HISS run on Ga₃InCo₂Fe [#12] finished: D(E) averaged from about 0.4 eV below to about 0.4 eV above EF = 0.216 states/eV per atom, electron spin polarization in an energy window around EF = 2.33 %, maximum local spin moment = 2.792 μB
MS2 run on SrLiP [#187] finished: calculated band-gap energy = 1.1 eV